Computed values

CsGeBr3 (space group P212121), (101) facet / band alignment (HSE06, as a correction to r2SCAN+rVV10) / min(CBO, VBO) with respect to rutile TiO2 (HSE06) -2.27 eV / hole barrier height from rutile TiO2 (HSE06) -2.27 eV / HSE06 conduction band minimum of the most stable surface referenced to the rutile TiO2 CBM 2.58 eV